With LDA, we obtain for Al2PSb (space group R-3m) (remark: doubtful) an average Fermi velocity of 8.572 10⁵ m/s. With LDA, we obtain for K2GaH5 (space group #123) a min. optical phonon freq. at Γ (imag. as negative) of 92.64 cm^-1.